compound; space group; theory; remark; energy of mixing from Li4PtO4 and Na4PtO4 in the I4/m structure [meV/atom]
monoclinic Na2Li2PtO4; Cm, No. 8; LDA; doubtful: it includes the strain energy of another functional's geometry; 48.12